DFT results

Within rev-vdW-DF2, the band of the O-H stretch of weakly hydrogen-bonded OH bonded to Si (the lower in wavenumber of 2 such; one mode per cell) at the reacting site before the step Sn-O-H* + HfCl4 → Sn-O-HfCl3* + HCl (earlier: SnCl4 binds at O-H and loses Cl as HCl, then H2O replaces the grafted group's Cl with OH, releasing HCl (three times)) on OH-terminated α-cristobalite SiO2(101) with 4.9 single Si-OH groups per nm² (slab model with a cell area of 1.6 nm²) is found to have a mean length of the stretching bonds of 0.982 Å.